Simulation summary

When an In atom (neighbours O at 2.10, 2.11, 2.12, 2.18 and 2.37 Å; nearest metal Zn at 3.05 Å; 5.3 Å from the defect) at an O vacancy (charge +1; the missing O was bonded to 3 In and 1 Zn; nearest metals In at 1.6 Å, In at 2.0 Å, In at 2.8 Å, Zn at 2.8 Å and Zn at 3.3 Å) in underdense amorphous InGaZnO₄ of density 5.24 g/cm³ is calculated with r2SCAN (remark: not checked against measurements; a learned potential made the glass; this method's Ga and In couplings were 30 to 70% too small in two measured radicals; the isotropic part lacks core polarization; this form is never the stable one in HSE06), the isotropic ¹¹⁵In hyperfine coupling is 50.0 MHz, the principal ¹¹⁵In hyperfine value (smallest in size) is 46.4 MHz, the principal ¹¹⁵In hyperfine value (middle in size) is 46.7 MHz and the principal ¹¹⁵In hyperfine value (largest in size) is 56.9 MHz.

We ran r2SCAN with spin–orbit coupling + Boltzmann transport with a constant mean free path on CrB-type yttrium monosilicide (Cmcm) (r2SCAN structure, axes c < a < b) (remark: the same calculation in r2SCAN missed its lab check; so anisotropic that a polycrystal's value can lie far from the mean) and found that its ordinary weak-field Hall coefficient at 295 K (negative if electron-like) (field along a) is 0.278 ×10⁻¹⁰ m³/C, its ordinary weak-field Hall coefficient at 295 K (negative if electron-like) (field along b) is 2.44 ×10⁻¹⁰ m³/C, its ordinary weak-field Hall coefficient at 295 K (negative if electron-like) (field along c) is 1.01 ×10⁻¹⁰ m³/C and its ordinary weak-field Hall coefficient at 295 K (negative if electron-like) (averaged over directions) is 1.25 ×10⁻¹⁰ m³/C.

When the reaction Zr(PMe3)* + 4 F* → Zr vacancy + ZrF4(PMe3)(g) at a top Zr atom (originally bonded to 6 F) on (100) surface of β-ZrF₄ (1.54 nm² cell) is calculated with HSE06-D3(BJ)//r2SCAN+rVV10 (remark: not checked against measurements), the desorption energy of the etch product is 3.90 eV.

When the aqueous cleavage of the Si-O bond of Si(OH)-O at a corner of the prism Si6O9, on the edge between its two triangles, whose other corners bear H (a cluster model of SiO2) by HF with H3O⁺ (3 further explicit waters, etchant at 1 mol/L, its parts already together, associative path) is calculated with LC-ωPBE-D3(BJ)/SMD//B3LYP-D4 (remark: this method missed its lab check), the Gibbs energy of the reactant complex relative to the separated reactants (25 °C) is 30.3 kJ/mol, the Gibbs energy of the first transition state relative to the separated reactants (Si-F forms and H transfer, 25 °C) is 64.1 kJ/mol, the Gibbs energy of the intermediate relative to the separated reactants (adduct, 25 °C) is 52.5 kJ/mol, the Gibbs energy of the second transition state relative to the separated reactants (Si-O breaks and H transfer, 25 °C) is 70.9 kJ/mol and the Gibbs energy of the product complex relative to the separated reactants (25 °C) is 26.1 kJ/mol.

We ran ωB97M-V//ωB97X-D3(BJ) on the gas-phase dissociative electron attachment e⁻ + BHEt → BH⁻ + C2H5 (remark: not checked against measurements) and found that its thermochemical threshold energy at 0 K is 3.26 eV.

We ran harmonic transition-state theory on r2SCAN+rVV10//rev-vdW-DF2 on the reaction CH3N* → CH2N* + H* on Al/Rh-terminated RhAl(110) (remark: the same calculation in rev-vdW-DF2 missed its lab check on barriers) and found that its log10 of the forward rate constant in s⁻¹ (200 °C) is 5.2, its log10 of the forward rate constant in s⁻¹ (300 °C) is 6.5, its log10 of the forward rate constant in s⁻¹ (400 °C) is 7.4 and its log10 of the backward rate constant in s⁻¹ (300 °C, per site at unit coverages) is 5.3.

We ran B2GP-PLYP-D3(BJ)//ωB97X-D3(BJ) on the InCl₂⁻ + NH₃⁺ ion-pair channel of gas-phase InCl₂(NH₃) under electron impact (remark: not checked against measurements) and found that its thermochemical threshold energy at 0 K is 7.58 eV.

We ran PBEsol (partly with r2SCAN force constants) + T-matrix and Boltzmann transport on a Br_{N} center in GaN (gallium nitride) (charge +2, no free-carrier scattering, 1e20 defects/cm³, averaged over directions) (remark: the same calculation in r2SCAN missed its lab check on dopants that give free carriers; the defect's scattering is probably a little low) and found that its lattice thermal conductivity at 300 K (free paths limited by boundaries to 20 nm) is 14.2 W/(m K), its lattice thermal conductivity at 300 K (free paths limited by boundaries to 100 nm) is 27.9 W/(m K) and its lattice thermal conductivity at 300 K (free paths limited by boundaries to 1000 nm) is 49.1 W/(m K).